Simulation summary

At the DFT (r2SCAN) level, a freestanding 0.71-nm-thick (100)-oriented thin film of CoSi2 in No. 225 (5 atomic layers, both faces Si-terminated, 300 K, current along [011], by projection on atomic spheres) shows a layer-resolved ballistic conductance fraction (layer 1 from the top, Si plane) of 17.3 %, a layer-resolved ballistic conductance fraction (layer 2 from the top, Co plane) of 29.9 % and a layer-resolved ballistic conductance fraction (layer 3 from the top, Si plane) of 5.6 %.

At the DFT (r2SCAN) level, a freestanding 0.62-nm-thick (111)-oriented thin film of NiSi2 in No. 225 (6 atomic layers, both faces Si-terminated and cut 0.78 Å above the next Ni layer, with 8 F atoms/nm² adsorbed in an ordered layer on the top face, 300 K, current along [10-1], by projection on atomic spheres) shows a layer-resolved ballistic conductance fraction (layer 6 from the top, Si plane) of 10.1 %.